| Compound | Case | Functional | Remark | Peak cross-section of the O K-edge absorption (1st of 2 peaks) [Mb] | Peak cross-section of the O K-edge absorption (2nd of 2 peaks) [Mb] |
|---|---|---|---|---|---|
| amorphous InGaZnO4 | O atom (neighbours Zn at 1.96 Å (which has 5 O), In at 2.04 Å (5 O), In at 2.13 Å (6 O)), defect-free, quenched sample 1, rearranged to a lower form, 1 eV broadening, energy scale calibrated to ZnO's measured peak | r²SCAN with a full core hole | not checked against measurements; a learned potential made the glass | 1.00 | 0.74 |